An O atom (bonded to 4 In; 3.36 Å from the defect) at interstitial H (charge -1; as a hydroxyl; nearest metals Ga at 2.5 Å, In at 2.6 Å, In at 2.9 Å, Ga at 2.9 Å and In at 3.0 Å) in a-InGaZnO₄ (low density, 5.24 g/cc) was studied in LAK on r²SCAN geometries (remark: such values missed their lab check; a learned potential made the glass; metals trap two of the electrons, and in HSE06 such forms are almost never as stable as charge +1; includes a lasting rearrangement of the glass; the sign means little, as η is near 1), where its nuclear quadrupole coupling constant C_Q of ¹⁷O equals 3.32 MHz.

Within r2SCAN, an O atom (bonded to 2 In and 1 Ga; 2.72 Å from the defect) at an O vacancy holding one H (charge -1; as H on metal; the missing O was bonded to 2 Ga and 1 Zn; nearest metals Ga at 1.7 Å, Ga at 1.9 Å, Zn at 2.4 Å, Ga at 2.6 Å and Ga at 3.7 Å) in amorphous In-Ga-Zn oxide (In:Ga:Zn = 2:1:1) (remark: such values missed their lab check; a learned potential made the glass; the structure isn't a minimum in HSE06; metals trap two of the electrons, and in HSE06 such forms are almost never as stable as charge +1) is found to have a nuclear quadrupole coupling constant C_Q of ¹⁷O of 4.99 MHz and an EFG tensor asymmetry of 0.20.

Within LAK on r²SCAN geometries, an O atom (bonded to 1 In, 1 Ga and 2 Zn; 3.03 Å from the defect) at an O vacancy holding one H (charge -1; as H on metal; the missing O was bonded to 2 In and 1 Ga; nearest metals In at 1.4 Å, In at 1.8 Å, Ga at 2.3 Å, Zn at 3.4 Å and Zn at 3.4 Å) in amorphous indium gallium zinc oxide with an atomic ratio of In:Ga:Zn = 1:3:2 (remark: such values missed their lab check; a learned potential made the glass; metals trap two of the electrons, and in HSE06 such forms are almost never as stable as charge +1) is found to have a nuclear quadrupole coupling constant C_Q of ¹⁷O of -3.29 MHz.

An O atom (bonded to 1 Ga and 3 Zn; to 1 Ga and 2 Zn without the defect; 2.38 Å from the defect) at interstitial H (charge -1; as H on metal; nearest metals Zn at 1.7 Å, Ga at 1.7 Å, Zn at 2.8 Å, Zn at 2.9 Å and Ga at 3.1 Å) in amorphous indium gallium zinc oxide with an atomic ratio of In:Ga:Zn = 5:1:3 was studied in HSE06 on r²SCAN geometries (remark: such values missed their lab check; a learned potential made the glass; usually not the lowest form at this charge; includes a lasting rearrangement of the glass; the sign means little, as η is near 1), where its nuclear quadrupole coupling constant C_Q of ¹⁷O equals 1.70 MHz.

An O atom (bonded to 2 In and 2 Zn; 3.46 Å from the defect) at interstitial H (charge -1; as H on metal; nearest metals Zn at 1.5 Å, Ga at 2.1 Å, In at 3.3 Å, Zn at 3.4 Å and Ga at 3.5 Å) in amorphous indium gallium zinc oxide with an atomic ratio of In:Ga:Zn = 1:2:1 was studied in r2SCAN (remark: such values missed their lab check; a learned potential made the glass; usually not the lowest form at this charge; includes a lasting rearrangement of the glass; the sign means little, as η is near 1), where its nuclear quadrupole coupling constant C_Q of ¹⁷O equals 2.59 MHz and its EFG tensor asymmetry equals 0.95.

An O atom (bonded to 3 Ga; 3.28 Å from the defect) at interstitial H (charge -1; as a hydroxyl; nearest metals In at 2.4 Å, Ga at 2.5 Å, In at 2.5 Å, In at 2.7 Å and Ga at 3.0 Å) in amorphous indium-gallium oxide (1:1 In:Ga) was studied in LAK on r²SCAN geometries (remark: such values missed their lab check; a learned potential made the glass; metals trap two of the electrons, and in HSE06 such forms are almost never as stable as charge +1; includes a lasting rearrangement of the glass), where its nuclear quadrupole coupling constant C_Q of ¹⁷O equals 5.06 MHz.

An O atom (bonded to 4 Ga; 3.90 Å from the defect) at interstitial H (charge +1; as a hydroxyl; nearest metals Ga at 2.5 Å, Ga at 2.6 Å, Ga at 2.9 Å, Ga at 3.0 Å and Ga at 3.3 Å) in a-Ga₂O₃ was studied in r2SCAN (remark: such values missed their lab check; a learned potential made the glass), where its nuclear quadrupole coupling constant C_Q of ¹⁷O equals 3.13 MHz and its EFG tensor asymmetry equals 0.76.

Within HSE06 on r²SCAN geometries, an O atom (neighbours Ga at 1.81 Å (which has 4 O), Ga at 1.85 Å (4 O), Zn at 2.13 Å (4 O), In at 2.35 Å (6 O); 3.1 Å from the defect) at an O vacancy (charge +2; the missing O was bonded to 1 In, 1 Ga and 2 Zn; nearest metals Zn at 2.3 Å, Zn at 2.3 Å, Ga at 2.9 Å, Ga at 3.2 Å and In at 3.7 Å) in amorphous indium gallium zinc oxide with an atomic ratio of In:Ga:Zn = 4:2:3 (remark: such values missed their lab check; a learned potential made the glass; includes a lasting rearrangement of the glass) is found to have a nuclear quadrupole coupling constant C_Q of ¹⁷O of -3.56 MHz and an EFG tensor asymmetry of 0.14.

Within LAK on r²SCAN geometries, an O atom (bonded to 3 In; 3.43 Å from the defect) at an O vacancy (charge 0; the missing O was bonded to 1 In, 1 Ga and 1 Zn; nearest metals Ga at 1.5 Å, Zn at 1.6 Å, In at 2.2 Å, Zn at 3.3 Å and Zn at 3.4 Å) in amorphous indium gallium zinc oxide with an atomic ratio of In:Ga:Zn = 2:1:2 (remark: such values missed their lab check; a learned potential made the glass) is found to have a nuclear quadrupole coupling constant C_Q of ¹⁷O of 2.23 MHz.

Within HSE06 on r²SCAN geometries, an O atom (bonded to 1 In and 2 Zn; 3.59 Å from the defect) at an O vacancy (charge +2; the missing O was bonded to 2 In and 2 Zn; nearest metals In at 2.2 Å, Zn at 2.3 Å, Zn at 2.4 Å, In at 2.6 Å and Zn at 3.4 Å) in amorphous In-Zn oxide (In:Zn = 1:2) (remark: such values missed their lab check; a learned potential made the glass; includes a lasting rearrangement of the glass) is found to have a nuclear quadrupole coupling constant C_Q of ¹⁷O of 5.26 MHz.

Within HSE06 on r²SCAN geometries, an O atom (bonded to 2 In and 1 Ga; 2.99 Å from the defect) at interstitial H (charge -1; as H on metal; nearest metals In at 1.8 Å, In at 2.0 Å, In at 2.9 Å, In at 3.0 Å and Ga at 3.0 Å) in amorphous In-Ga-Zn oxide (In:Ga:Zn = 4:1:1) (remark: such values missed their lab check; a learned potential made the glass; usually not the lowest form at this charge) is found to have a nuclear quadrupole coupling constant C_Q of ¹⁷O of 5.78 MHz.

Within LAK on r²SCAN geometries, an O atom (bonded to 3 Ga; 2.35 Å from the defect) at interstitial H (charge -1; as a hydroxyl; nearest metals Ga at 2.4 Å, Ga at 2.5 Å, Ga at 2.9 Å, In at 3.1 Å and Ga at 3.3 Å) in amorphous indium gallium zinc oxide with an atomic ratio of In:Ga:Zn = 1:4:1 (remark: such values missed their lab check; a learned potential made the glass; metals trap two of the electrons, and in HSE06 such forms are almost never as stable as charge +1) is found to have a nuclear quadrupole coupling constant C_Q of ¹⁷O of 4.22 MHz.

An O atom (bonded to 1 Ga and 2 Zn; 3.81 Å from the defect) at interstitial H (charge -1; as H on metal; nearest metals Zn at 1.6 Å, Zn at 1.6 Å, In at 2.7 Å, Zn at 3.1 Å and Zn at 3.2 Å) in amorphous indium gallium zinc oxide with an atomic ratio of In:Ga:Zn = 1:3:6 was studied in r2SCAN (remark: such values missed their lab check; a learned potential made the glass; usually not the lowest form at this charge; includes a lasting rearrangement of the glass), where its nuclear quadrupole coupling constant C_Q of ¹⁷O equals 5.57 MHz and its EFG tensor asymmetry equals 0.67.

An O atom (bonded to 1 Ga and 3 Zn; 2.74 Å from the defect) at an O vacancy holding one H (charge +1; as H on metal; the missing O was bonded to 1 In and 3 Zn; nearest metals Zn at 1.7 Å, Zn at 1.9 Å, In at 2.2 Å, Zn at 2.5 Å and Ga at 3.6 Å) in amorphous In-Ga-Zn oxide (In:Ga:Zn = 1:1:4) was studied in r2SCAN (remark: such values missed their lab check; a learned potential made the glass), where its nuclear quadrupole coupling constant C_Q of ¹⁷O equals -3.15 MHz and its EFG tensor asymmetry equals 0.32.

An O atom (neighbours Ga at 1.82 Å (which has 4 O), Ga at 1.86 Å (4 O), In at 2.16 Å (4 O); 2.82 Å from the defect) at interstitial H (charge -1; as H on metal; nearest metals In at 1.7 Å, Ga at 2.5 Å, Ga at 2.6 Å, Zn at 3.2 Å and Ga at 3.3 Å) in amorphous indium gallium zinc oxide with an atomic ratio of In:Ga:Zn = 2:2:1 was studied in LAK on r²SCAN geometries (remark: such values missed their lab check; a learned potential made the glass; usually not the lowest form at this charge; includes a lasting rearrangement of the glass), where its nuclear quadrupole coupling constant C_Q of ¹⁷O equals 5.28 MHz and its EFG tensor asymmetry equals 0.47.

An O atom (bonded to 4 In; 3.04 Å from the defect) at an O vacancy (charge 0; the missing O was bonded to 3 In; nearest metals In at 1.7 Å, In at 2.1 Å, In at 2.3 Å, In at 3.3 Å and In at 4.0 Å) in a-In₂O₃ was studied in r2SCAN (remark: such values missed their lab check; a learned potential made the glass; the structure isn't a minimum in HSE06; it may ionize in a larger cell), where its nuclear quadrupole coupling constant C_Q of ¹⁷O equals -1.56 MHz and its EFG tensor asymmetry equals 0.85.

An O atom (bonded to 1 In and 3 Zn; 2.64 Å from the defect) at an O vacancy holding one H (charge -1; as H on metal; the missing O was bonded to 1 In and 3 Zn; nearest metals Zn at 2.0 Å, Zn at 2.1 Å, Zn at 2.4 Å, In at 2.5 Å and Zn at 3.1 Å) in amorphous indium-zinc oxide (1:3 In:Zn) was studied in r2SCAN (remark: such values missed their lab check; a learned potential made the glass; it may ionize in a larger cell; metals trap two of the electrons, and in HSE06 such forms are almost never as stable as charge +1; includes a lasting rearrangement of the glass), where its nuclear quadrupole coupling constant C_Q of ¹⁷O equals 4.86 MHz and its EFG tensor asymmetry equals 0.44.

An O atom (bonded to 4 In; 3.07 Å from the defect) at an O vacancy holding one H (charge +1; as H on metal; the missing O was bonded to 3 In; nearest metals In at 2.0 Å, In at 2.1 Å, In at 2.2 Å, In at 3.7 Å and In at 3.7 Å) in amorphous indium-gallium oxide (3:1 In:Ga) was studied in LAK on r²SCAN geometries (remark: such values missed their lab check; a learned potential made the glass), where its nuclear quadrupole coupling constant C_Q of ¹⁷O equals -2.35 MHz.